With PBE, we obtain for the (001) surface of MnS2 (Pa-3) (10.9 Å film) a DOS within ~0.2 eV of E_F of 0.657 states/eV per atom, a degree of spin polarisation around E_F of -56.42 % and a highest spin moment of any atom of 2.752 μ_B.